First-principles data

With PET-MAD-S 1.6 (machine-learned potential), we obtain for the francium scandium indium chloride Fr2ScInCl6 in Fm-3m a formation energy per atom of -2.2 eV atom⁻¹.

With PBEsol, we obtain for H substituting for O (site 3 of 4) in CaAl2O4 in P21/m (6.25% H) a total magnetic moment per cell of 1 Bohr magnetons and a maximum spin magnetic moment on a single atom of 0.099 Bohr magnetons.

With SOGGA, we obtain for a neutral nickel vacancy (V_Ni) in cobalt nickel phosphide Co3NiP4 in Pm (32-atom supercell, referenced to the pure elements) (remark: doubtful: it includes the strain energy of another functional's geometry) an energy of formation of 1.5 eV.

With PBEsol+SOC, we obtain for a neutral selenium vacancy (V_Se) in NpOSe in P4/nmm (supercell size: 24 atoms) (remark: doubtful) a N(E) within ~0.4 eV of E_F of 1.578 states/eV per atom.

Calculations on ordered Mg0.375Cd0.125Zn0.5S in Cm with PBEsol yield a calculated max. energy gap near E_F of 2.100 eV and a calculated electronic gap between occupied and empty levels of 2.100 eV.

With vdW-DF-cx+U, we obtain for A-site-ordered perovskite YMn3Al4O12 (remark: not the ground state) a magnetization M of 0.6 Bohr magnetons per atom.

Calculations on a (100) surface slab of La3Ir intermetallic (~11 Å thick) with HSE12s yield a calculated band gap of 0.0 eV.

Calculations on SrAu4CuGa2 intermetallic in R-3m with r2SCAN yield a cell length a of 4.402 angstrom and a unit cell dimension c of 27.97 angstrom.

Calculations on a neutral tin vacancy (V_Sn) in Sc5Sn3 intermetallic in P63/mcm (supercell size: 32 atoms) with HSE06 yield a N(E) within ~0.4 eV of E_F of 0.556 states/eV per atom.

Calculations on Ge2BiSb3Te8 in Pm with optB88-vdW (remark: doubtful: it includes the strain energy of another functional's geometry) yield a formation energy per atom of -0.1 eV atom⁻¹.

Calculations on the (100) surface of Ti2C in Pnma (9.9 Å film) with HSE06 (remark: doubtful: it includes the strain energy of another functional's geometry) yield a surface energy γ of 2.9 J m-2.

With HSE06, we obtain for the (111) surface of Co8N in Fm-3m (16.4 Å film) (remark: doubtful: the cells may be in different spin or electronic states, so their differences needn't come from the stated change) a magnetization M of 1.6 Bohr magnetons per atom.

Calculations on Ge substituting for Ga in a sheet of HgGaTeI (1 in 9) with PBEsol (remark: doubtful) yield a total magnetic moment per cell of 0.500 Bohr magnetons and a maximum spin magnetic moment on a single atom of 0.055 Bohr magnetons.

With N12, we obtain for Hf4AuGeN2 in P-6m2 (remark: doubtful: it includes the strain energy of another functional's geometry) a formation energy per atom of -1.1 eV atom⁻¹.

With HSE06, we obtain for the (100) face of magnesium zinc selenide MgZn2Se3 in I-4m2 (film thickness 6.1 Å) a calculated minimum direct band gap of 3.033 eV.

Calculations on CdCoC2O6 in R-3 with LC-ωPBE (remark: doubtful) yield a calculated max. energy gap near E_F of 10.02 eV.

With PBEsol, we obtain for the (110) face of MgScNi intermetallic in P4/mmm (film thickness 9.0 Å) a N(E) within ~0.2 eV of E_F of 0.740 states/eV per atom.

With r2SCAN+D3(BJ), we obtain for the (110) face of MgLa2Y intermetallic in P4mm (film thickness 5.2 Å) a calculated band gap of 0.0 eV.

With LDA (VWN), we obtain for Mg4Nb4FeRu3Ni4 in P-43m a calculated band gap of 0.0 eV.

With r2SCAN+D3(BJ)-ATM, we obtain for LaPd4Ga in Cmmm a formation energy per atom of -0.8 eV atom⁻¹.

With PBEsol, we obtain for a substitutional sulfur impurity at the selenium site (S_Se) in hafnium platinum selenide Hf6PtSe2 in P31m (1 of 12 replaced) a N(E) within ~0.4 eV of E_F of 0.566 states/eV per atom.

Calculations on a substitutional bismuth impurity at the tellurium site (Bi_Te) in Cu2ZrSSeTe in P-1 (1 of 4 replaced) with r2SCAN yield a cell length a of 3.914 angstrom, a lattice constant b of 7.235 angstrom, a unit cell dimension c of 10.09 angstrom, an average of the 3 shortest interatomic distances from the doping site of 2.683 angstrom and a relative change in mean atomic volume of 0.189 %.

With SCAN+rVV10, we obtain for the (100) surface of AgZnPO4 in I-4 (12.8 Å film) an EA of 4.9 eV.

With r2SCAN+D3(BJ)-ATM, we obtain for the palladium vanadium sulfide Pd3V2S8 in P-3m1 a calculated minimum direct band gap of 1.526 eV.